First-principles data

* SiH₂Cl₂(ads) on clean Pd(111), coverage 0.95 per nm², reacted: split into SiCl2 (on Pd) and 2 × H (on Pd), 2 Si-H bonds opened: r²SCAN+rVV10 shortest bond length between an Si atom of the adsorbate and an Pd atom of the surface 2.25 Å, shortest bond length between an H atom of the adsorbate and an Pd atom of the surface 1.78 Å